First-principles data

Formula	System	Method	Remark	Result
*CH3C(CH2)CH3 + *O → *CH3C(CH2)CH2 + *OH on Mo(321)	-	r2SCAN+rVV10//rev-vdW-DF2	not checked against measurements	reaction energy at infinite separation of the adsorbed species -0.19 eV
Ru on the Al site at the (101)[010] symmetric tilt grain boundary in θ-CuAl2	A = 0.92 nm² per solute	r²SCAN	not checked against measurements; a lower structure of the clean boundary exists	free-surface minus interface segregation energy per solute atom (Rice-Wang, negative = embrittling), with the solute at its as-cleaved surface site 0.68 eV; W_sep(segregated) − W_sep(clean), as-cleaved solute position 0.12 J m-2; energy to transfer the solute from a substitutional site in bulk CuAl2 to the free-surface site where cleavage leaves it 0.15 eV